{"compound": "sapphire (Al2O3)", "system": "v_Al defect, charge -2, spin 1/2, about C1 symmetry, nucleus: Al with 6 O at 1.91 to 1.93 Å, part of the defect, 3.76 Å from the atom with the most spin", "method": "r2SCAN on HSE06 geometries", "remark": "the isotropic part lacks core polarization", "²⁷Al Fermi contact coupling A_iso [MHz]": -0.60, "axial part b of the aluminum-27 hyperfine interaction (A∥ = A_iso + 2b) [MHz]": 0.32}